- clean molybdenum (110) surface, full inhibitor layer of methanethiol (bound by MeSH → CH3S* + ½ H2), 1.54 nm² cell, 7.8 molecules per nm²: r²SCAN+rVV10 (remark: its electronic state is in doubt) diameter of the widest opening once the most weakly held molecule is removed 1.2 Å, fraction of the surface covered by the molecules' van der Waals spheres 0.98, diameter of the widest opening 0.6 Å, mean height of the molecules' top atoms above the surface 4.2 Å